Calculated properties

Crystal & Functional & Result \\
\hline
Pnma TiB(101) on P63mc AlN(10-10) & r²SCAN+rVV10 & closest atomic contact across the interface 2.14 Å; interface dipole potential step ΔV 0.773 eV \\
Pt5Se4(001)/Ag3Sn(100) junction & r²SCAN+rVV10 & separation work 1.31 J/m^2; closest atomic contact across the interface 2.65 Å; work function difference (Pt5Se4 minus Ag3Sn) 0.848 eV \\